Simulation summary

Compound	Symmetry	Functional	Mean distance from the Sn site to its 10 nearest neighbours [Å]
Ta2SnTe3S3	Cm	r2SCAN+D3(BJ)	3.126